Computed values

We ran rev-vdW-DF2 on Rh(CH₂CHCH₂)(CO)₂* dissociation into Rh(CO)₂* and CH₂CHCH₂* on Rh(211) with 7.5 preadsorbed CO per nm² (1.07 nm² surface supercell) (remark: this method missed its lab check on clean surfaces' barriers; the layer rearranges into a higher form than its reference, and a lower one may exist) and found that its activation barrier relative to the adsorbed reactant is 0.79 eV and its transition-state energy relative to the gas-phase reactant is -1.89 eV.
When the Si(SiH₃)₂F-H cluster (silicon model) with its Si-H bond oxidized by H₂O₂ and NH₃ in aqueous solution (microsolvated by 3 additional waters, 1 M etchant with its components preassociated, oxidation via a stepwise route) is calculated with ωB97M-V/C-PCM//B3LYP-D4 (remark: this method missed its lab check), the ΔGRC relative to isolated reactants (T = 25 °C) is 21.2 kJ/mol, the ΔG(INT) vs. separated reactants (adduct, 25 °C) is 5.8 kJ/mol and the free energy of the product complex with respect to the isolated reactants at 25 °C is -418.6 kJ/mol.
We ran DFT-r2SCAN on W substituting for Hf in HfO₂ in Pca2₁ (total magnetic moment 2 μB for q = -2 and 1 μB for q = -3) (remark: one charge is never the lowest (negative U)) and found that its ΔQ (-2/-3) is 7.21 amu^½ Å and its peak atomic displacement for the -2/-3 charge-state pair is 0.37 Å.
We ran TASK on interstitial H near the interface of amorphous Al2O3 on monolayer MoS2 (0.4 Å into the monolayer MoS2 from interface 2, bonded to 1 S at charge +1, bonded to 1 S at charge -1) (remark: one site in one model; shallow levels aren't counted) and found that its thermodynamically stable charge state for a Fermi energy at the VBM of single-layer MoS₂ is 1 e and its thermodynamically stable charge state q at EF = Ec of monolayer MoS₂ is -1 e.
When the product complex of the gas-phase abstraction Ir(MeCp)(chd) + F → Ir(cyclo[C(CH2)CHCHCHCH])(chd) + HF (doublet; chd: 1,3-cyclohexadiene) is calculated with ωB97X-D3(BJ), the entropy minus the summed entropies of the isolated reactants, all at 1 bar and 298 K is -110.4 J/(mol K), the Hirshfeld group charge Q of the atoms originating from the first reactant is 0.24 e and the sum of atomic spin populations over the first reactant is 1.00.
When the surface reaction WCl₆_ad → WCl₅_ad + Cl_ad on Si-terminated WSi₂(112) (tetragonal phase) in the presence of 7.2 coadsorbed H per nm² (1.24 nm² surface supercell) is calculated with optB88-vdW//rev-vdW-DF2 (remark: the same calculation in rev-vdW-DF2 missed its lab check on clean surfaces' barriers; the layer rearranges into a higher form than its reference, and a lower one may exist; any barrier to entering the layer is left out; no saddle, and the path may rise further), the apparent barrier along the proposed path, referenced to the gas-phase reactant is -1.75 eV.
We ran DFT-PBEsol on a lone nickel adatom on monolayer MoSe₂ (remark: the same calculation in r2SCAN+rVV10 missed its lab check on barriers) and found that its lowest hopping diffusion barrier is 0.962 eV.
When the SiH₃ adsorbate on the Si termination of NiSi₂(111) with an existing CH₂CHCH₂ adlayer (5.2 CH₂CHCH₂ nm⁻²) (1.15 nm² surface supercell) is calculated with r²SCAN+rVV10//rev-vdW-DF2 (remark: the same calculation in rev-vdW-DF2 missed its lab check on clean surfaces; the surface itself rearranges; the layer has a lower arrangement that the search missed; the search may have missed a lower arrangement of the layer), the formation energy w.r.t. SiH₄(g) + H₂(g) is -0.37 eV and the adsorption energy relative to that on the clean surface (positive = destabilized) is 0.39 eV.